Calculated properties

PBEsol on HSE06 geometries gives a carbon interstitial (C_{i}) in zinc-blende SiGe (an ordered alloy, charge -1, spin 1/2, about Cs symmetry, nucleus: Si with 4 Ge at 2.38 to 2.40 Å, 5.74 Å from the atom with the most spin, mean of 4 alike) a net spin within the atom's Voronoi cell of 0.014 electrons.
DD-PBE0 on HSE06 geometries gives the chlorine–vacancy complex (Cl_{C}–Va_{C}) in 4H-silicon carbide in #186 (4H polytype, charge +2, spin 1/2, on the quasi-cubic site of C and the quasi-cubic site of C, about C1 symmetry, nucleus: Si with 4 C at 1.88 to 1.89 Å, 6.25 Å from the atom with the most spin) a net spin within the atom's Voronoi cell of 0.014 electrons.
HSE06 predicts that interstitial Sc in diamond cubic Si in Fd-3m (charge +1, spin 1, about C3v symmetry, nucleus: Si with 4 Si at 2.32 to 2.35 Å, 4.83 Å from the atom with the most spin, mean of 3 alike) (remark: the ground state is unsure) has a net spin within the atom's Voronoi cell of 0.004 electrons, a s-orbital spin population in the atom's PAW sphere of 0.002 electrons, an atomic p spin population ρp (PAW sphere) of -0.003 electrons and an atomic d spin population ρd (PAW sphere) of 0.001 electrons.
r²SCAN on HSE06 geometries predicts that a silicon-on-hafnium substitution (Si_{Hf}) in ferroelectric orthorhombic hafnium dioxide (charge +1, spin 1/2, about C1 symmetry, nucleus: Hf with 7 O at 2.04 to 2.32 Å, 3.54 Å from the atom with the most spin) (remark: the electron may be partly the host's own) has a net spin within the atom's Voronoi cell of -0.002 electrons.
PBEsol on HSE06 geometries predicts that the nitrogen–hydrogen complex (N_{O}–H_{i}) in α-quartz silicon dioxide (charge -1, spin 1/2, about C1 symmetry, nucleus: Si with 4 O at 1.59 to 1.62 Å, 3.85 Å from the atom with the most spin) (remark: this charge is never the stable one) has a net spin within the atom's Voronoi cell of 0.014 electrons.